[HSE06] C in Fd-3m, Al on C's site next to Sn on C's site, charge 0, spin 1/2, about Cs symmetry, nucleus: C with 2 C at 1.45 Å, 1 Al at 1.76 Å and 1 Sn at 2.13 Å, with the most spin: isotropic HFCC for ¹³C = 131 MHz, b(¹³C) (where A∥ = a + 2b) = 45.4 MHz, local spin population from Voronoi analysis = 0.388 electrons, integrated s spin density inside the atomic PAW sphere = 0.026 electrons, PAW-sphere p spin population of the atom = 0.250 electrons
[PBEsol on HSE06 geometries] 4H-SiC in P63mc, Sc on Si's site next to Sc on Si's site, 4H polytype, charge -1, spin 1/2, on the quasi-cubic site of Si and the quasi-cubic site of Si, about C1 symmetry, nucleus: C with 2 Si at 1.81 to 1.82 Å and 2 Sc at 2.09 to 2.12 Å, with the most spin: isotropic HFCC for ¹³C = 18.7 MHz, b(¹³C) (where A∥ = a + 2b) = 29.3 MHz, local spin population from Voronoi analysis = 0.321 electrons